DFT results

Within PBEsol ΔSCF on r²SCAN+rVV10 geometries, an O atom (bonded to O and Si of the surface) of adsorbed atomic O on hydroxylated α-cristobalite SiO₂(101) (single silanols, 4.9 OH/nm²) (adsorption density 0.61 nm⁻²) (remark: not checked against measurements; at best metastable, as a reacted form is lower; a bond of the surface opens; less sure, as electrons probably drifted into a level that the hole pulls down) is found to have a ΔEB(O 1s) relative to O bound to 2 H in H₂O(g) of -1.04 eV. An O atom (neighbours Ga at 1.83 Å (which has 4 O), Zn at 1.93 Å (3 O), Zn at 2.01 Å (4 O); 3.04 Å from the defect) at interstitial H (charge -1; as H on metal; nearest metals Zn at 1.7 Å, Zn at 1.7 Å, Ga at 2.8 Å, Zn at 3.4 Å and Ga at 3.5 Å) in InGaZnO₄ (amorphous) was studied in r²SCAN ΔSCF (remark: not checked against measurements; a learned potential made the glass; usually not the lowest form at this charge; includes a lasting rearrangement of the glass; without the cell's charged background, about 0.2 eV higher per unit of positive charge), where its ΔEB(O 1s) with respect to the pristine-film O average equals -0.30 eV. An O atom (in C2F3O2; bonded to C, and to Ti of the surface; one of 2 alike) of reacted CF3COOH (split into C2F3O2 (on Ti) and H (on N)) on bare TiN(100) (coverage 0.86 per nm²) was studied in PBEsol ΔSCF on r²SCAN+rVV10 geometries (remark: not checked against measurements; other products may be lower), where its O 1s BE shift (after adding the work function of the surface without adsorbates, reference: O attached to C in CF₃COOH vapor) equals -4.32 eV. Within PBEsol ΔSCF on r²SCAN+rVV10 geometries, an O atom (bonded to C, and to Al of the surface) of intact adsorbed acetone on clean (0001)-oriented α-Al₂O₃ surface (adsorption density 0.73 nm⁻²) (remark: not checked against measurements; less sure, as electrons probably drifted into a level that the hole pulls down) is found to have a core-level O 1s binding-energy shift (relative to O bonded to C in gaseous acetone) of 1.01 eV. O on Se's site next to O on Se's site in 2H-WSe2 (P63/mmc) (2H polytype, at the measured lattice, charge 0, atom: O with 3 W at 2.07 Å and 1 O at 2.35 Å, part of the defect) was studied in PBEsol ΔSCF on r²SCAN geometries (remark: such values missed their lab check), where its O 1s core-level shift with respect to O_Se in the 0 charge state equals -0.04 eV. Within HSE06 ΔSCF on r²SCAN geometries, N incorporated on the O sublattice complexed with a vacancy on the O sublattice in monoclinic ZrO₂ (charge -1, on the O site with 4 Zr at 2.15 to 2.27 Å, atom: O with 3 Zr at 2.03 to 2.17 Å and 1 N at 2.58 Å, 2.6 Å from the defect) (remark: such values missed their lab check) is found to have a ΔEB(O 1s) relative to the same site in the perfect lattice of -0.41 eV and an O 1s BE shift referenced to the mean over O sites in the pristine host of -0.65 eV. Within PBEsol ΔSCF on HSE06 geometries, an O atom (bonded to 1 Si at 1.62 Å and 2 Hf at 2.14 to 2.17 Å; 0.5 Å into the amorphous HfO2 from the SiO2/HfO2 interface nearest the channel's upper face) in a stack of HfO₂/SiO₂ on a (110)-oriented silicon substrate (remark: atoms' shifts narrowly missed their lab check; one small model of the interface; includes this model's interface dipole) is found to have an O 1s core-level shift relative to the mean binding energy inside the amorphous SiO₂ on the channel's top face of -0.49 eV, an initial-state contribution to the O 1s core-level shift relative to the mean line position inside the amorphous SiO₂ on the upper face of the channel of 0.03 eV and a screening term in ΔEB(O 1s), with zero at the interior mean of the a-SiO₂ film on the top surface of the channel of -0.52 eV. The O atom (of those within 4 Å) whose 1s level changes most at an O vacancy (charge +2) in amorphous In-Zn oxide (In:Zn = 1:1) was studied in HSE06 ΔSCF on r²SCAN geometries (remark: not checked against measurements; a learned potential made the glass; without the cell's charged background, about 0.2 eV higher per unit of positive charge; some sites aren't minima in HSE06; some sites include a lasting rearrangement of the glass), where its avg. ΔBE(O 1s) (16 sites, vs. mean O BE of the defect-free film) equals 0.30 eV, its lowest O 1s core-level shift among 16 sites, relative to the mean O 1s binding energy of the defect-free film equals -0.70 eV, its O 1s BE shift vs. the defect-free film's O mean (highest of 16 sites) equals 1.30 eV, its O 1s core-level binding energy shift relative to the O average in the defect-free film, averaged over the 6 sites bonded to 2 In and 2 Zn equals 0.37 eV and its O 1s core-level binding energy shift relative to the O average in the defect-free film, averaged over the 4 sites bonded to 3 In and 1 Zn equals 0.39 eV. Within PBEsol ΔSCF on HSE06+D3(BJ) geometries, an O atom (bonded to 3 Al at 1.72 to 1.81 Å; 5.5 Å into the amorphous Al2O3 from the interface) in a stack of monolayer WSe₂ capped with amorphous Al₂O₃ (remark: atoms' shifts narrowly missed their lab check; one small model of the interface) is found to have an O 1s core-electron binding energy shift (ΔCEBE), with the a-Al₂O₃ interior average set to zero of -0.50 eV, an initial-state contribution to the O 1s core-level shift relative to the mean line inside the amorphous Al₂O₃ of -0.65 eV and a final-state contribution to the O 1s core-level shift relative to the mean line inside the amorphous Al₂O₃ of 0.15 eV. An O atom (in ClMoO2; bonded to Mo, and to Zn of the surface) of reacted MoO2Cl2 (split into ClMoO2 (on F, O and Zn) and Cl (on Zn)) on fluorinated wurtzite ZnO(10-10), with 11.9 F per nm² (adsorption density 0.75 nm⁻²) was studied in r²SCAN ΔSCF on r²SCAN+rVV10 geometries (remark: not checked against measurements; the surface is metastable, as it has a lower form; other products may be lower; less sure, as electrons probably drifted into a level that the hole pulls down), where its ΔBE(O 1s) vs. O bonded to Mo in MoO₂Cl₂(g) equals -0.56 eV and its final-state relaxation contribution to the O 1s chemical shift from oxygen bonded to molybdenum in the free MoO₂Cl₂ molecule equals -1.38 eV. An O atom (of a hydroxyl; neighbours In at 2.13 Å (which has 6 O), In at 2.42 Å (5 O), In at 2.50 Å (6 O), In at 2.62 Å (5 O); H at 1.014 Å; 1.01 Å from the defect) at interstitial H (charge -1; as a hydroxyl; nearest metals In at 2.5 Å, In at 2.6 Å, In at 2.6 Å, In at 2.7 Å and In at 3.0 Å) in non-crystalline In-Zn oxide of metal composition In:Zn = 5:1 was studied in LAK ΔSCF on r²SCAN geometries (remark: a learned potential made the glass; it may ionize in a larger cell; metals trap two of the electrons, and in HSE06 such forms are almost never as stable as charge +1; includes a lasting rearrangement of the glass; without the cell's charged background, about 0.2 eV higher per unit of positive charge), where its ΔEB(O 1s) with respect to the pristine-film O average equals 0.54 eV. An O atom (bonded to 1 H at 0.97 Å, 1 Ga at 2.04 Å and 1 Hf at 2.27 Å; bonded to the added H; 0.4 Å into the amorphous InGaZnO4 from the interface) at interstitial H (charge +1; 0.5 Å into the amorphous HfO2 from the interface) in a stack of a-HfO₂ on a-InGaZnO₄ was studied in r²SCAN ΔSCF on HSE06 geometries (remark: atoms' shifts narrowly missed their lab check; one small model of the interface), where its ΔBE (O 1s, same atom, with defect minus without) equals 2.47 eV. Within PBEsol ΔSCF on r²SCAN geometries, an O atom (bonded to 1 Hf at 2.03 Å and 3 Ti at 2.12 to 2.15 Å; 3.1 Å from the defect's centre; 1.2 Å outside the electrode's outer plane that the polarization points towards) at Al on Hf's site (3.1 Å into the orthorhombic Hf0.5Zr0.5O2 from the electrode's outer plane that the polarization points towards) in a stack of TiN(111)/o-Hf₀.₅Zr₀.₅O₂/TiN(111) capacitor with 5.6 excess O atoms/nm² (remark: atoms' shifts narrowly missed their lab check; one small model of the interface; the oxide has a head-to-head domain wall; the shift's zero is unsure by a few tenths of an eV) is found to have a core-level O 1s binding-energy shift (relative to the mean line 3 to 5.5 Å from the metal in the orthorhombic Hf0.5Zr0.5O2 without the defect) of -0.31 eV, an initial-state part of the O 1s shift (relative to the mean line 3 to 5.5 Å from the metal in the orthorhombic Hf0.5Zr0.5O2 without the defect) of 0.04 eV and a final-state (screening) part of the O 1s shift (relative to the mean line 3 to 5.5 Å from the metal in the orthorhombic Hf0.5Zr0.5O2 without the defect) of -0.35 eV. An O atom (neighbours Zn at 1.90 Å (which has 4 O), Zn at 1.93 Å (4 O), In at 2.04 Å (4 O); 2.77 Å from the defect) at an O vacancy holding two H (charge 0; as two H on metals; the missing O was bonded to 3 In; nearest metals In at 2.0 Å, In at 2.3 Å, In at 2.8 Å, Zn at 3.5 Å and Zn at 3.6 Å) in non-crystalline In-Zn oxide of metal composition In:Zn = 1:5 was studied in LAK ΔSCF on r²SCAN geometries (remark: not checked against measurements; a learned potential made the glass), where its ΔEB(O 1s) with respect to the pristine-film O average equals -0.26 eV. Within HSE06 ΔSCF on r²SCAN geometries, an O atom (neighbours In at 2.12 Å (which has 6 O), In at 2.19 Å (5 O), In at 2.20 Å (6 O), In at 2.25 Å (6 O)) in amorphous In-Ga-Zn oxide (In:Ga:Zn = 3:1:1) (defect-free, quenched sample 3) (remark: not checked against measurements; a learned potential made the glass) is found to have a ΔEB(O 1s) with respect to the pristine-film O average of -0.02 eV. Within r²SCAN ΔSCF, Si on Hf's site next to interstitial O in HfZrO4 (Pc) (polar orthorhombic phase, Hf and Zr in alternate (001) planes, charge 0, atom: O with 1 O at 1.44 Å, 1 Hf at 2.15 Å and 1 Zr at 2.17 Å, bonded to the defect's own O) (remark: such values missed their lab check) is found to have a ΔEB(O 1s) relative to the same site in the perfect lattice of 2.11 eV, an O 1s BE shift referenced to the mean over O sites in the pristine host of 1.89 eV, an initial-state contribution to the O 1s core-level shift relative to the same site in the perfect crystal of 1.94 eV and a final-state relaxation contribution to the O 1s BE shift from the perfect-lattice value at the same site of 0.17 eV. An O atom (neighbours Ga at 1.80 Å (which has 4 O), In at 2.14 Å (6 O), In at 2.15 Å (5 O)) in amorphous multicomponent oxide with In, Ga and Zn cations in a mole ratio of 1:2:1 (quenched sample no. 1, free of defects) was studied in HSE06 ΔSCF on r²SCAN geometries (remark: not checked against measurements; a learned potential made the glass), where its ΔEB(O 1s) with respect to the pristine-film O average equals -0.40 eV. An O atom (of a hydroxyl; neighbours Zn at 1.91 Å (which has 4 O), Zn at 2.03 Å (4 O), In at 2.28 Å (6 O); H at 1.017 Å; 1.02 Å from the defect) at interstitial H (charge -1; as a hydroxyl; nearest metals Zn at 2.4 Å, In at 2.5 Å, Zn at 2.7 Å, Zn at 2.7 Å and In at 2.9 Å) in amorphous In-Ga-Zn oxide (In:Ga:Zn = 2:1:2) was studied in LAK ΔSCF on r²SCAN geometries (remark: a learned potential made the glass; metals trap two of the electrons, and in HSE06 such forms are almost never as stable as charge +1; includes a lasting rearrangement of the glass; without the cell's charged background, about 0.2 eV higher per unit of positive charge), where its ΔEB(O 1s) with respect to the pristine-film O average equals 1.68 eV. Within r²SCAN ΔSCF on HSE06 geometries, an O atom (bonded to 3 Al at 1.78 to 1.97 Å; 2.4 Å from the defect's centre; 1.6 Å into the amorphous Al2O3 from the interface) at an O vacancy (charge 0; 0.3 Å into the amorphous Al2O3 from the interface) in a stack of a-ZrO₂ on a-Al₂O₃ (remark: atoms' shifts narrowly missed their lab check; one small model of the interface; includes this model's interface dipole) is found to have an O 1s binding energy shift relative to the average inside the defect-free amorphous ZrO₂ of 1.14 eV. Within r²SCAN ΔSCF, O incorporated on the C sublattice in 4H-SiC (4H polytype, charge 0, on the C site with 4 Si at 1.89 Å, atom: O with 2 Si at 1.68 Å, part of the defect) (remark: such values missed their lab check) is found to have an O 1s core-level shift with respect to O_C in the +2 charge state of -2.73 eV, an initial-state contribution to the O 1s core-level shift relative to substitutional O on the C site in charge state +2 of -3.20 eV and a core-hole screening contribution to the O 1s binding-energy shift with respect to substitutional O_C with charge +2 of 0.47 eV. An oxygen divacancy in hafnon (HfSiO₄) (charge 0, atom: O with 1 Si at 1.64 Å and 2 Hf at 2.11 to 2.20 Å, 2.4 Å from the defect) was studied in HSE06 ΔSCF on r²SCAN geometries (remark: such values missed their lab check), where its O 1s XPS chemical shift relative to the defect-free host equals 0.13 eV. An O atom (of a hydroxyl; neighbours Ga at 1.87 Å (which has 4 O), Zn at 1.96 Å (4 O); H at 0.999 Å; 1.0 Å from the defect) at interstitial H (charge -1; as a hydroxyl; nearest metals Ga at 2.4 Å, Zn at 2.6 Å, Zn at 2.8 Å, In at 2.9 Å and Ga at 3.0 Å) in amorphous In-Ga-Zn oxide (In:Ga:Zn = 4:2:3) was studied in HSE06 ΔSCF on r²SCAN geometries (remark: a learned potential made the glass; metals trap two of the electrons, and in HSE06 such forms are almost never as stable as charge +1; without the cell's charged background, about 0.2 eV higher per unit of positive charge), where its ΔEB(O 1s) with respect to the pristine-film O average equals 1.88 eV. An O atom (neighbours Zn at 2.04 Å (which has 4 O), In at 2.09 Å (5 O), Ga at 2.11 Å (5 O), In at 2.16 Å (6 O); 2.79 Å from the defect) at interstitial H (charge -1; as H on metal; nearest metals In at 1.9 Å, In at 2.1 Å, In at 2.9 Å, In at 3.0 Å and Zn at 3.4 Å) in amorphous In-Ga-Zn oxide (In:Ga:Zn = 4:1:1) was studied in LAK ΔSCF on r²SCAN geometries (remark: not checked against measurements; a learned potential made the glass; usually not the lowest form at this charge; without the cell's charged background, about 0.2 eV higher per unit of positive charge), where its ΔEB(O 1s) with respect to the pristine-film O average equals -0.25 eV. S incorporated on the O sublattice complexed with H at an interstitial site in β-Ga₂O₃ (C2/m) (charge +1, on the O site with 3 Ga at 1.84 to 1.94 Å, atom: O with 1 H at 0.98 Å and 3 Ga at 1.96 to 2.17 Å, 1.0 Å from the defect) was studied in r²SCAN ΔSCF (remark: such values missed their lab check), where its ΔEB(O 1s) relative to the same site in the perfect lattice equals 2.42 eV, its O 1s BE shift referenced to the mean over O sites in the pristine host equals 2.20 eV, its initial-state contribution to the O 1s core-level shift relative to the same site in the perfect crystal equals 2.12 eV and its final-state relaxation contribution to the O 1s BE shift from the perfect-lattice value at the same site equals 0.30 eV.